anatase TiO2 [I41/amd] was studied in r²SCAN (remark: no self-trapped carrier was found), where its electron self-trapping energy equals 0.00 eV.